DFT results

PBEsol run on ordered Rb0.5Li0.5Cl(100) in P4/nmm, 9.4-Å-thick slab finished: surface energy = 0.20 J/m2
r2SCAN run on Mn2Rh6B in Fm-3m, (111) surface, 8.9 Å film finished: surface energy = 2.04 J/m2
PBEsol run on Sr-Mg-Al compound Sr4Mg3Al in P4/mmm, (110) facet, 11.4-Å-thick slab finished: surface energy = 0.58 J/m2
PBEsol run on indium chromium oxide InCrO2 in R-3m, (11-20) facet, 7.5-Å-thick slab finished: surface energy = 1.47 J/m2
PBEsol run on Y2Pd2In in P4/mbm, (100) surface, 3.8 Å film finished: surface energy = 1.42 J/m2
r2SCAN run on Y-Pd-Au-Al compound Y2PdAuAl4 in Amm2, (010) facet, 8.7-Å-thick slab finished: surface energy = 1.52 J/m2
PBEsol run on Ti-Rh compound TiRh3 in Pm-3m, (111) facet, 8.8-Å-thick slab finished: surface energy = 2.46 J/m2
vdW-DF2 run on Nb-Ir compound Nb8Ir in I4/mmm, (100) facet, 19.4-Å-thick slab (remark: doubtful: it includes the strain energy of another functional's geometry) finished: surface energy = 2.49 J/m2